{"formula": "YCrTiO6", "sg": "Cc", "xc": "r2SCAN+U", "stiffness coefficient c46 [GPa]": 33.1}